We ran r2SCAN+rVV10 with HSE06 band edges on PbS(100) [Fm-3m] on ZnRh2O4(100) [Fd-3m] and found that its valence offset (film less substrate) is 1.55 eV and its conduction offset (film less substrate) is -0.944 eV.
When BeTe(110) [F-43m] on SiGe(110) [F-43m] is calculated with r2SCAN+rVV10 with HSE06 band edges, the valence offset (film less substrate) is -0.796 eV and the conduction offset (film less substrate) is 0.580 eV.
When KF(100) [Fm-3m] on InNbO4(110) [P2/c] is calculated with r2SCAN+rVV10 with HSE06 band edges, the valence offset (film less substrate) is -1.67 eV and the conduction offset (film less substrate) is 1.87 eV.
We ran r2SCAN+rVV10 with HSE06 band edges on Fm-3m K2Te(110) on Pnma LaScO3(001) and found that its valence offset (film less substrate) is 1.61 eV and its conduction offset (film less substrate) is -1.45 eV.
When ZnS(110) [F-43m] on PbTe(110) [Fm-3m] is calculated with r2SCAN+rVV10 with HSE06 band edges, the valence offset (film less substrate) is -1.13 eV and the conduction offset (film less substrate) is 1.89 eV.
When AgCl(100) [Fm-3m] on BaWO4(001) [I41/a] is calculated with r2SCAN+rVV10 with HSE06 band edges, the valence offset (film less substrate) is 2.03 eV and the conduction offset (film less substrate) is -1.83 eV.
We ran r2SCAN+rVV10 with HSE06 band edges on KBr(100) [Fm-3m] on GaSe(0001) [P-6m2] and found that its valence offset (film less substrate) is -1.23 eV and its conduction offset (film less substrate) is 2.51 eV.
When ScNbO4(110) [P2/c] on CdS(110) [F-43m] is calculated with r2SCAN+rVV10 with HSE06 band edges, the valence offset (film less substrate) is -1.71 eV and the conduction offset (film less substrate) is 1.31 eV.